Compound	Symmetry	Case	Method	Result
Li4In3Ga	P4/mmm, tetragonal	on the lattice of Mg4In3Ga	PBEsol	density of states within about 0.2 eV of the Fermi level 0.355 states/eV per atom
SrLa2Hg3	P4/mmm, tetragonal	+1.5% shear strain between [100] and [001]	PBEsol+D3(BJ)	density of states within about 0.2 eV of the Fermi level 0.965 states/eV per atom; energy relative to the unstrained cell 0.619 meV/atom; shear stress 0.472 GPa